First-principles data

Q: What does vdW-DF-cx give for rock-salt lanthanum arsenide in #225 (biaxially strained by +1.5% in the (001) plane) (remark: doubtful)?
A: The electronic density of states near the Fermi level (within about 0.2 eV) is 0.105 states/eV per atom.